P-type conduction in orthorhombic Cu2HgSiSe4 in No. 31 was studied in r2SCAN + SOC (remark: The undoped crystal's own electrons and holes change the coefficient by 10 μV/K or more up to 10¹⁹ per cm³ at 600 K and up to 10²⁰ at 900 K, and the second set's often at heavier doping and lower temperature too. Those values, of which some even have their sign reversed, hang on the gap, and on giving electrons and holes the same relaxation time. r2SCAN usually makes a gap too narrow. HSE06 gives these bands a gap of 1.01 eV), where its Seebeck coefficient (1e+18 cm⁻³ doping, 900 K) equals -139 uV/K, its Seebeck coefficient (1e+19 cm⁻³ doping, 900 K) equals 3 uV/K, its Seebeck coefficient (1e+20 cm⁻³ doping, 900 K) equals 308 uV/K and its Seebeck coefficient (1e+21 cm⁻³ doping, 900 K) equals 158 uV/K.
Within HSE06 + SOC, electron carriers in spinel MgRh2O4 is found to have a Seebeck coefficient (1e+18 cm⁻³ doping, 900 K) of -733 uV/K, a Seebeck coefficient (1e+19 cm⁻³ doping, 900 K) of -535 uV/K, a Seebeck coefficient (1e+20 cm⁻³ doping, 900 K) of -338 uV/K and a Seebeck coefficient (1e+21 cm⁻³ doping, 900 K) of -156 uV/K.
Electron carriers in trigonal Li3DySb2 in No. 164 was studied in r2SCAN + SOC (remark: The undoped crystal's own electrons and holes change the coefficient by 10 μV/K or more up to 10²⁰ per cm³ at 300 K, up to 10²⁰ at 600 K and up to 10²⁰ at 900 K, and the second set's often at heavier doping and lower temperature too. Those values hang on the overlap, and on giving electrons and holes the same relaxation time. r2SCAN can close a real gap. In the DFT code and without spin-orbit coupling, HSE06 gives these bands a gap of 0.12 eV), where its Seebeck coefficient (1e+18 cm⁻³ doping, 900 K) equals -32 uV/K, its Seebeck coefficient (1e+19 cm⁻³ doping, 900 K) equals -40 uV/K, its Seebeck coefficient (1e+20 cm⁻³ doping, 900 K) equals -107 uV/K and its Seebeck coefficient (1e+21 cm⁻³ doping, 900 K) equals -110 uV/K.
Electron carriers in monoclinic Re2SbO6 in No. 15 was studied in HSE06 + SOC, where its Seebeck coefficient (1e+18 cm⁻³ doping, 900 K) equals -5 uV/K, its Seebeck coefficient (1e+19 cm⁻³ doping, 900 K) equals -5 uV/K, its Seebeck coefficient (1e+20 cm⁻³ doping, 900 K) equals -5 uV/K and its Seebeck coefficient (1e+21 cm⁻³ doping, 900 K) equals 2 uV/K.